Calculated properties

Formula, System, Functional, Remark, "Formation energy with E_F at the electrode Fermi level, relative to F2 molecules [eV]"
extra F atom at an interstitial site in a stack of monoclinic HfO2(010) between TiN(001) electrodes, "in monoclinic HfO2, 9.2 Å from the outermost electrode plane at interface 1, 9.4×10¹³ cm⁻²", HSE, one site in one model; the defect moves or rebonds away from this site; includes a wider rearrangement of the stack; only one void was searched; not checked against measurements, -3.09